Computed values

With PBEsol, we obtain for a (111)-oriented film of gold (about 7 Å thick, with Fe for the outermost Au) a work function of 4.4 eV.
Calculations on a two-dimensional (2D) nanosheet of CdI2-type hafnium disulphide (2 layers) with optB88-vdW yield a cleavage energy of 0.4 J/m².